gallium(II) sulfide (P-62c) was studied in r2SCAN+rVV10, where its magnetic moment equals 0.00 μ_B/atom.
Within DFT-r2SCAN, ordered MgSe0.5S0.5 (P4/mmm) is found to have a magnetic moment of 0.00 μ_B/atom.
Within DFT-r2SCAN, BiScO2 (R-3m) is found to have a magnetic moment of 0.00 μ_B/atom.
La6Sc4Ga3Al2O21(BO3) (C2) was studied in DFT-HSE06, where its magnetic moment equals 0.00 μ_B/atom.
Within r2SCAN+rVV10, PbLa3Sb4S12 (P1) is found to have a magnetic moment of 0.00 μ_B/atom.
K3Li6BaMn2O8 (C2/c) was studied in r2SCAN+U (remark: the magnetic order is undecided), where its magnetic moment equals 0.00 μ_B/atom.
lead sesquioxide (R-3) was studied in DFT-r2SCAN, where its magnetic moment equals 0.00 μ_B/atom.
Li3Ni2 (R-3m) was studied in DFT-PBEsol (remark: the magnetic order is undecided), where its magnetic moment equals 0.07 μ_B/atom.
Within DFT-r2SCAN, Ir19Al16Si26 (I4/mmm) is found to have a magnetic moment of 0.00 μ_B/atom.
Re2Ga3 (I4/mmm) was studied in optB86b-vdW, where its magnetic moment equals 0.00 μ_B/atom.
Within DFT-r2SCAN, SrNiGa3 (I4mm) is found to have a magnetic moment of 0.00 μ_B/atom.
Within DFT-r2SCAN, CsPt5Ga8 (P4/mbm) is found to have a magnetic moment of 0.00 μ_B/atom.
Within vdW-DF-cx, NiAuZn (P4mm) is found to have a magnetic moment of 0.00 μ_B/atom.
Within DFT-r2SCAN, Rb8Sr8BiV7O32 (P1) is found to have a magnetic moment of 0.00 μ_B/atom.
Y2MgHfTe6 (P-31m) was studied in r2SCAN+rVV10, where its magnetic moment equals 0.00 μ_B/atom.
Within r2SCANh, Mg15BePbSi15As24P8 (P1) is found to have a magnetic moment of 0.00 μ_B/atom.
Fe8Co16Sn7B (Fm-3m) was studied in DFT-PBEsol, where its magnetic moment equals 1.28 μ_B/atom.
TlBi4S7 (P-3m1) was studied in r2SCAN+rVV10, where its magnetic moment equals 0.00 μ_B/atom.
Within r2SCAN+rVV10, FeZr4Ru3Te4 (Pm) is found to have a magnetic moment of 0.00 μ_B/atom.
Within r2SCAN+D4, Ta5SeS (P4/nmm) is found to have a magnetic moment of 0.00 μ_B/atom.
Within DFT-r2SCAN, Ti3BN (Pmn21) is found to have a magnetic moment of 0.00 μ_B/atom.
Within DFT-r2SCAN, Ac2Au (Pnma) is found to have a magnetic moment of 0.00 μ_B/atom.
Within r2SCAN+rVV10, MoZn4In7Sn4Sb15Br (P1) (remark: the magnetic order is undecided) is found to have a magnetic moment of 0.09 μ_B/atom.
Within DFT-PBEsol, LaV3O9 (Pna21) is found to have a magnetic moment of 0.00 μ_B/atom.